Formula	Symmetry	Case	Functional	Result
GeO3Zn ilmenite	-	gap: HSE06, wavelength: 589, thickness: 500	r2SCAN with independent particles and HSE06's gap, at 589 nm	refractive index at 589 nm, if that lies below the direct gap 1.94; birefringence at 589 nm, if that lies below the direct gap 0.023
hexagonal Ga2Pt3Sr	P6/mmm, hexagonal	-	PBEsol with the coupling to phonons	Sommerfeld coefficient γ 4.45 mJ/(mol K²)